Calculated properties

CdI2-type hafnium ditelluride, under 1.5 GPa by HSE06+D3(BJ) => theoretical energy gap 0.0 eV
MoVTa₁₀ (space group C2/m, #12) by r2SCAN meta-GGA => N(E) within ~0.4 eV of EF 1.206 states/eV per atom
HgHfPd (space group P4/nmm) by r2SCAN meta-GGA => V/N 19 A^3/atom
Ga₄P₃N (space group Cm, #8) by BLYP => theoretical energy gap 0.0 eV
PtIrScAg (space group F-43m, #216) by r²SCAN+rVV10 => V/N 16 A^3/atom
CoLaGe (space group P4/nmm, #129) by HSE06 hybrid DFT => theoretical energy gap 0.0 eV
CoNi7 (space group Cmmm) by MACE-MPA-0 (machine-learned potential) => Debye temperature derived from elastic moduli 505.5 K
Hg₄MgSSe₄ (space group R3m, #160) by DFT-LDA => E_form -0.4 eV atom⁻¹
ordered BaSe₀.₇₅Te₀.₂₅ (space group I4/mmm, #139) by HSE06 hybrid DFT => theoretical minimum direct band gap 2.648 eV
Cd₃Mg₂Se₃Te₂ (space group R3m, #160), -3.6% [0001] uniaxial strain, lateral dimensions fixed by r2SCAN meta-GGA (remark: without LO-TO splitting) => highest-frequency Γ mode without LO–TO splitting 327 cm⁻¹
Al₃CuMg₃Ge₂ (space group P-62m, #189) by revTPSS => E_form -0.2 eV atom⁻¹
AuZrBeLi (space group F-43m, #216) by PBE0 => theoretical minimum direct band gap 1.954 eV
Cu₃NaSSe (space group P3m1, #156) by HSE03 => electron effective mass 0.37 mₑ
Al₂CuAgO₄ (space group P-6m2, #187), biaxial ε∥ = -2.4%, (0001) plane by DFT (PBEsol) => V/N 10 A^3/atom
SiCN₂ (space group Pmn2₁, #31), biaxial ε∥ = +3%, (001) plane by PBEsol+D3(BJ) => average ε∞ 5.657, static refractive index n(0) averaged over directions 2.378
AlInPAs (space group R3m, #160) by MS2 => V/N 24 A^3/atom